Computed values

Crystal; Symmetry; Theory; Remark; HSE06 Raman shift of the most intense line above 50 cm⁻¹ [cm^-1]
Cs2CaCl4; I4/mmm; HSE06; with a line 85% as strong at 65 cm⁻¹; 185